r2SCAN ΔSCF on r2SCAN+rVV10 geometries run on AlN(0001), with three F for every four top Al atoms, Cl atom (bonded to Al of the surface) of reacted SiMe3Cl (split into C3H9Si (on F) and Cl (on Al)), coverage 1.00 per nm² (remark: its lab check passed, but had no case like this; the slab has an unscreened polarization field; the slab's own field lowers the top's lines by roughly 0.55 eV against the substrate's; other products may be lower) finished: Cl 2p3/2 BE (vs. E_vac of the adsorbate-free surface, one-point calibration to experiment) = 204.70 eV
r2SCAN with semicore states run on a-Ga-Zn-O (cation ratio Ga:Zn = 1:5), O atom (bonded to 1 Ga and 2 Zn at 1.82 to 1.96 Å) (the lower in coupling of 2 such), no defects, quench #7 (remark: such values missed their lab check; a learned potential made the glass) finished: ¹⁷O NMR quadrupolar coupling parameter C_Q = 5.00 MHz
rev-vdW-DF2 run on bare Co(0001) surface, ordered monolayer of the alcohol C12H26O (R-OH → RO* + ½ H2, R = dodecyl), Γ = 3.81 molecules nm⁻², 1/cell (remark: not checked against measurements; uncertain by about 0.2 μB) finished: change in the ferromagnetic slab's spin magnetic moment on monolayer formation = 0.0 μB per molecule
r²SCAN run on O_i near the HfO₂/GaN(0001) interface, 4.4 Å into a-HfO₂, interface 2 = N-face (0001̄) GaN in contact with HfO₂, 3 Hf + 1 O bonding in the 0 charge state, 4 Hf bonding in the -2 charge state (remark: one site in one model; includes a wider rearrangement of the stack; not converged with the cell's size; the same calculation in HSE06 missed its lab check) finished: effective U for charge state -1 = -0.74 eV
GGA-PBEsol run on NH₂/NH-terminated β-Si₃N₄(0001) (6.0 NH₂ nm⁻², 6.0 NH nm⁻²), band of the symmetric N-H stretch of hydrogen-bonded NH2 bonded to Si (one mode per cell) at the reacting site after the step N-H* + RuCp2 → N-Ru(C5H5)* + CpH, A_cell = 1.5 nm² (remark: not checked against measurements; the product may have lower forms) finished: out-of-plane IR intensity per cell = 1.2 km/mol
ωB97M-V/SMD//B3LYP-D4 run on Ge(OH)₃–OGe(OH)₃ + H2O (aqueous Ge–O cleavage, GeO₂ cluster model), microsolvated by 6 additional waters, in pure water, associative channel (remark: this method missed its lab check) finished: electronic energy of INT3 (adduct) relative to the separated reactants = -53.3 kJ mol⁻¹, E_elec rel. to isolated reactants (TS4, Ge-O breaking) = -53.3 kJ mol⁻¹, electronic energy of the product complex relative to the isolated reactants = -64.9 kJ mol⁻¹
r2SCAN+rVV10 run on Nb₂O₅ in non-crystalline form, one triplet O2 molecule, at the minimum-energy site of one simulation cell, centre 1.17 Å from the closest atom of the guest-free glass, closest contact O···O = 2.67 Å (remark: not checked against measurements; a learned potential made the glass; bonds of the glass change; the search can miss sites where the gas takes an electron or reacts; counted from a lower form of the glass) finished: E_sol (vs. free gas, < 0 if bound) = -0.12 eV, ZPE term in the dissolution energy = 0.04 eV
rev-vdW-DF2 run on bare TiN(100), ordered monolayer of the alcohol C18H38O (R-OH → RO* + ½ H2, R = octadecyl), 3.2 molecules per nm², 2 per cell (remark: this kind of calculation missed its lab check) finished: d_SAM (top uncoated-surface atom to top adsorbate atom, excl. H) = 14.7 Å
HSE06 on r2SCAN geometries run on a-Ga-Zn-O (cation ratio Ga:Zn = 1:2), O atom (bonded to 4 Zn; 2.93 Å from the defect) at interstitial H (charge -1; as H on metal; nearest metals Zn at 1.7 Å, Zn at 1.8 Å, Zn at 2.7 Å, Zn at 3.0 Å and Zn at 3.3 Å) (remark: such values missed their lab check; a learned potential made the glass; usually not the lowest form at this charge; includes a lasting rearrangement of the glass) finished: ¹⁷O NMR quadrupolar coupling parameter C_Q = 1.92 MHz
ωB97M-V/SMD//B3LYP-D4 run on second transition state in the aqueous cleavage of the Si-C bond of Si(OH)2F-CH2SiH3 (a cluster model of SiC or SiCO) by OH⁻ with N(CH3)4⁺, 3 further explicit waters, etchant at 1 mol/L, its parts already together, associative path; at this point: Si-C breaks and H transfer finished: WBI(Si–C_leaving) = 0.14, IAO charge on the central Si atom = 1.96 e, intrinsic atomic orbital (IAO) charge of the departing carbon = -1.22 e
LDA run on a parallel bilayer of MoSi2N4 sliding from AbBcBbA BcCaCcB to AbBcBbA CaAbAaC stacking, at +4% biaxial strain, sites lettered from the bottom, anions in capitals (remark: not checked against measurements; the LDA lacks long-range dispersion) finished: energy per unit area required to separate the layers = 10.43 meV Å⁻²
HSE06 run on o-hafnium(IV) oxide (#29), fluorine–lanthanum defect pair (F_O–La_Hf), charge -1, spin 1/2, on the O site with 3 Hf at a mean 2.10 Å, about C1 symmetry, nucleus: F with 2 Hf at 2.15 to 2.17 Å and 1 La at 2.47 Å, part of the defect, 2.15 Å from the atom with the most spin (remark: this charge is never the stable one; the electron may be partly the host's own; in a test radical the isotropic part was over 25% off the all-electron value) finished: smallest-magnitude principal value of the ¹⁹F hyperfine tensor = 4.66 MHz, intermediate-magnitude principal value of the ¹⁹F hyperfine tensor = -5.70 MHz, largest-magnitude ¹⁹F HFC tensor principal component = -7.37 MHz, core-electron contribution A1c to the ¹⁹F Fermi contact term = -0.69 MHz
ωB97M-V//ωB97X-D3(BJ) run on the gas-phase ligand exchange Ru(CH2CHCH2)2(cod) + Al(CH3)3 → Ru(CH2CHCH2)(CH3)(cod) + Al(CH2CHCH2)(CH3)2, cod: 1,5-cyclooctadiene (remark: not checked against measurements; part of the path wasn't followed, so the barrier may be higher) finished: relative enthalpy ΔH of the singlet TS in step 1 of 2 at 298 K (separated reactants as zero) = 97.8 kJ mol⁻¹
HSE06 on r2SCAN geometries run on molybdenum monocarbide (#187), vacancy-assisted silicon migration, substitutional on the C site, paired with V_C (remark: not checked against measurements; a hybrid on so coarse a k-mesh is unreliable in a metal; activation energies built on it missed their lab check) finished: migration barrier within the (001) plane = 2.66 eV
LC-ωPBE-D3(BJ)/SMD//B3LYP-D4 run on wet-etch step in which aqueous HF₂⁻ breaks the Zr-O bond of the ZrO₂ cluster model Zr(OH)₃-OZr(OH)₃, 6 added explicit waters, c(etchant) = 1 mol/L, via initial addition of the new group to the metal (remark: this method missed its lab check; includes the metal's uptake of water; the metal may hold too few waters; forms with a further bridge, which can be much lower, were left out) finished: ΔG of the reactant complex vs. separated reactants (25 °C) = -103.7 kJ mol⁻¹, relative Gibbs energy of TS1 (Zr-F formation, 25 °C, separated reactants taken as zero) = -71.1 kJ mol⁻¹, ΔG(INT1) at 25 °C relative to separated reactants (scissile bond intact, incoming non-water ligand coordinated to the metal) = -131.6 kJ mol⁻¹, ΔG(separated reactants → transition state 2) for forming the Zr–F bond at 25 °C = -99.3 kJ mol⁻¹, ΔG(IM2) relative to isolated reactants (bond unbroken, new metal-bound group other than H₂O, T = 25 °C) = -156.4 kJ mol⁻¹, Gibbs energy of the third transition state relative to the separated reactants (Zr-O forms and Zr-O breaks, 25 °C) = -96.7 kJ/mol
HISS run on 4H-carborundum (#186), nitrogen–nitrogen defect pair (N_C–Nᵢ), C site with quasi-cubic stacking, spin magnetic moments of 1 μB in the +1 charge state and 0 μB in the 0 charge state, with the 0 state in a metastable atomic configuration (remark: it has rearranged away from the named sites) finished: ΔQ in the one-dimensional configuration coordinate diagram (+1/0) = 2.68 amu^½ Å, largest atomic displacement between the +1 and 0 charge states = 0.40 Å
r²SCAN run on Mo3Si (Pm-3n), W migration by the vacancy mechanism, on Mo's site, paired with a vacancy of Mo, rich limits set by the pure elements or spontaneous vacancies, ignoring other compounds (remark: this method missed its lab check; an upper bound; diffusion in real samples may be far faster) finished: diffusion activation energy at the equilibrium vacancy concentration under Mo-rich conditions = 5.48 eV, diffusion activation energy at the equilibrium vacancy concentration under Si-rich conditions = 5.04 eV
ωB97M-V/SMD//B3LYP-D4 with no outer waters run on aqueous conversion of [La(C6H6O7)(H2O)7]⁺ (capped square antiprismatic, singlet, ligand bound by 2 carboxyl O, protonated at alcohol O and carboxyl O) to [La(C6H6O7)(H2O)6]⁺ (dodecahedral, singlet, ligand bound by 2 carboxyl O, protonated at alcohol O and carboxyl O), balanced by liquid water; ligand, in any protonation state: citrate (remark: not checked against measurements) finished: ΔG°(25 °C) = -13.7 kJ mol⁻¹
GGA-PBEsol run on OH-terminated amorphous InGaZnO₄ (6.9 OH nm⁻²), band of the C-C stretch of CH3 bonded to C (one mode per cell) at the reacting site after the step O-H* + ZnEt2 → O-ZnEt* + C2H6, A_cell = 1.2 nm² (remark: not checked against measurements; one small patch, and a learned potential made the glass; the product may have lower forms; rough, from few k-points) finished: IR band intensity per simulation cell (sum over both field directions parallel to the surface) = 4.7 km/mol
RPBE on r2SCAN geometries run on zirconium disilicide (#63), interstitial indium atom (Inᵢ) (remark: not checked against measurements; it pushes an atom of Si off its site) finished: E_sol(In) vs. bulk In = 3.90 eV
r2SCAN+rVV10//rev-vdW-DF2 run on reaction Hf(cyclo[CCHCHCHCH])Cp(NH)Cl* → Hf(cyclo[CCHCHCHCH])(NH)Cl* + (Cp)* on Hf/N-terminated HfN(100) (remark: the same calculation in rev-vdW-DF2 missed its lab check) finished: reaction barrier measured from the adsorbed reactant = 1.50 eV
r2SCAN on r2SCAN+rVV10 geometries run on Al₃O₃N in non-crystalline form, reaction Al-O + H2 → Al-H + H-O of one molecule with one Al-O bond, mean of representative bonds, n = 2 (remark: barely checked against measurements; a learned potential made the glass; probably about 0.2 eV too low, to judge by coupled cluster on molecules; the search is unsure in glasses with a metal; the molecule may have easier ways to react; at some sites the attacked bond doesn't fully break) finished: reaction barrier measured from the free molecule and the empty glass = 2.63 eV
r²SCAN run on a-In-Zn-O (cation ratio In:Zn = 1:5), Zn atom (bonded to 3 O and 1 H; to 4 O without the defect; 1.78 Å from the defect) at an O vacancy holding one H (charge -1; as H on metal; the missing O was bonded to 4 Zn; nearest metals Zn at 1.9 Å, Zn at 1.9 Å, Zn at 2.0 Å, Zn at 2.5 Å and In at 3.0 Å) (remark: not checked against measurements; a learned potential made the glass; it may ionize in a larger cell; metals trap two of the electrons, and in HSE06 such forms are almost never as stable as charge +1; without the cell's charged background, about 0.2 eV higher per unit of positive charge; with the core hole its sign may differ) finished: Zn 1s binding energy shift in the initial-state approximation, relative to the Zn mean in the pristine film = 0.45 eV, initial-state ΔBE(Zn 1s) vs. the same atom without the defect = 0.66 eV
r²SCAN run on O interstitial in amorphous In-Ga-Zn-O (In:Ga:Zn = 5:1:3), site average, EF at the conduction-band edge, referenced to ½O₂ (remark: a learned potential made the glass; not checked against measurements, and a related check on crystals missed) finished: formation energy in charge state -2 = -0.55 eV